{"compound": "magnesium hafnium nitride MgHf3N4", "space_group": "Pm-3m", "method": "fully quasi-harmonic phonons in HSE06 (with r2SCAN's k-mesh correction)", "average linear thermal expansion coefficient at room temperature (HSE06, full QHA) [ppm/°C]": 6.6}
{"compound": "GaMg2N4P", "space_group": "Pmn2_1", "method": "fully quasi-harmonic phonons in HSE06 (with r2SCAN's k-mesh correction)", "average linear thermal expansion coefficient at room temperature (HSE06, full QHA) [ppm/°C]": 4.3}